Calculations on the point defect V(Ta)[0] (site 2 of 2) in MoWTa₂N₄ (P2/m, No. 10) (pure-element reservoirs, 32-atom supercell) with BEEF-vdW (remark: doubtful: it includes the strain energy of another functional's geometry) yield a defect formation enthalpy ΔH_f of 1.49 eV.

With GGA-PBEsol, we obtain for the point defect V(Se)[0] (next to 4 Zn) in Zn₃Hg₃Se₂Te₄ (Pmm2, No. 25) (pure-element reservoirs, 24-atom supercell) a defect formation enthalpy ΔH_f of 3.16 eV.

With r²SCAN+rVV10, we obtain for a neutral H interstitial in Tl2PbZrS4 (C2/c) (32-atom cell, from the pure elements) (remark: doubtful: it includes the strain energy of another functional's geometry) a defect formation enthalpy ΔH_f of 1.68 eV.

With GGA-PBEsol, we obtain for the point defect In(Ga)[0] (site 2 of 3) in AlGa₃In₃Sb₇ (Cm, No. 8) (pure-element reservoirs, 42-atom supercell) a defect formation enthalpy ΔH_f of 0.05 eV.

With GGA-PBEsol, we obtain for the point defect V(Ir)[0] (site 2 of 3) in PtIr₅Sc₆ (Cmmm, No. 65) (pure-element reservoirs, 36-atom supercell) a defect formation enthalpy ΔH_f of 1.91 eV.

Calculations on the point defect Heᵢ[0] in Al₃Rh₄Mg (P4/mmm, No. 123) (pure-element reservoirs, 32-atom supercell) with r²SCAN yield a defect formation enthalpy ΔH_f of 5.08 eV.

Calculations on the point defect Pd(Zn)[0] in ordered Mg₀.₅Zn₀.₅Pd (I4/mmm, No. 139) (pure-element reservoirs, 32-atom supercell) with HSE06 (remark: doubtful: it includes the strain energy of another functional's geometry) yield a defect formation enthalpy ΔH_f of 0.42 eV.

Calculations on a neutral Zn vacancy in Sc4IrPt2Zn (R-3m) (32-atom cell, from the pure elements) with HSE06 (remark: doubtful: it includes the strain energy of another functional's geometry) yield a defect formation enthalpy ΔH_f of 0.33 eV.

Calculations on a neutral Nb vacancy (7-fold site) in Nb5Si4 (P63/mcm) (36-atom cell, Nb-rich) with r²SCAN+SOC (remark: doubtful: it includes the strain energy of another functional's geometry) yield a defect formation enthalpy ΔH_f of 1.91 eV.

With r²SCAN+SOC, we obtain for a neutral Zn vacancy in BaMgPt2Zn (I-4m2) (25-atom cell, from the pure elements) (remark: doubtful: it includes the strain energy of another functional's geometry) a defect formation enthalpy ΔH_f of 1.56 eV.

Calculations on the point defect V(Cu)[0] in Cu₂LaO₄ (I4₁/a, No. 88) (pure-element reservoirs, 28-atom supercell) with HSE06 (remark: doubtful: it includes the strain energy of another functional's geometry) yield a defect formation enthalpy ΔH_f of 3.25 eV.

With GGA-PBEsol, we obtain for a neutral Ti-on-In antisite in MgTiPdIn (P4mm) (32-atom cell, from the pure elements) a defect formation enthalpy ΔH_f of 0.24 eV.

With r²SCAN-L, we obtain for a neutral Pt vacancy (8-fold site) in Nb4Pt5Ge5 (C2) (28-atom cell, from the pure elements) (remark: doubtful: it includes the strain energy of another functional's geometry) a defect formation enthalpy ΔH_f of 2.55 eV.

With OFR2, we obtain for the point defect V(Al)[0] (site 2 of 3) in Al₄AgPt₃Sr₂ (P4̄m2, No. 115) (pure-element reservoirs, 30-atom supercell) (remark: doubtful: it includes the strain energy of another functional's geometry) a defect formation enthalpy ΔH_f of 2.09 eV.

With vdW-DF-cx, we obtain for the point defect Heᵢ[0] in PtBa₃As₄ (Immm, No. 71) (pure-element reservoirs, 40-atom supercell) (remark: doubtful: it includes the strain energy of another functional's geometry) a defect formation enthalpy ΔH_f of 0.37 eV.

With r²SCAN, we obtain for the point defect V(Si)[0] (next to 1 Ge, 3 Hf, 4 Si and 2 Ti) in Ti₂Hf₂GeSi₇ (C2, No. 5) (pure-element reservoirs, 24-atom supercell) a defect formation enthalpy ΔH_f of 2.26 eV.

With r²SCAN, we obtain for the point defect V(Ge)[0] in RhCaGeSi₂ (I4mm, No. 107) (pure-element reservoirs, 25-atom supercell) a defect formation enthalpy ΔH_f of 1.71 eV.

With SCAN, we obtain for the point defect Si(Ge)[0] (site 4 of 7) in ordered Si₀.₅Ge₀.₅ (P1, No. 1) (Si-rich case, periodic cell with 28 atoms) (remark: doubtful: it includes the strain energy of another functional's geometry) a defect formation enthalpy ΔH_f of 0.04 eV.

Calculations on the point defect V(Ag)[0] (site 5 of 7) in ZnAg₁₄Au (Amm2, No. 38) (pure-element reservoirs, 32-atom supercell) with MACE-MPA-0 (machine-learned potential) yield a defect formation enthalpy ΔH_f of 0.74 eV.

With HSE06, we obtain for a neutral Lu vacancy in LuNi4Cd (F-43m) (24-atom cell, from the pure elements) (remark: doubtful: it includes the strain energy of another functional's geometry) a defect formation enthalpy ΔH_f of 4.23 eV.

Calculations on the point defect Hᵢ[0] in LaCaN₄ (C2, No. 5) (pure-element reservoirs, 24-atom supercell) with HSE06 (remark: doubtful: it includes the strain energy of another functional's geometry) yield a defect formation enthalpy ΔH_f of 0.53 eV.

With HSE06, we obtain for a neutral Zr-on-Sc antisite (site 3 of 4) in Sc9ZrAl2 (P4/mmm) (24-atom cell, from the pure elements) (remark: doubtful: it includes the strain energy of another functional's geometry) a defect formation enthalpy ΔH_f of 0.07 eV.

With HSE06, we obtain for the point defect V(Ta)[0] (site 1 of 2) in a sheet of MoW₂Ta₂S₁₀ (pure-element reservoirs, 30-atom supercell) (remark: doubtful: it includes the strain energy of another functional's geometry) a defect formation enthalpy ΔH_f of 7.21 eV.

With PET-OMat-S (machine-learned potential), we obtain for a neutral Cu-on-Ge antisite in Cu2GeSTe2 (Cm) (30-atom cell, from the pure elements) a defect formation enthalpy ΔH_f of 0.32 eV.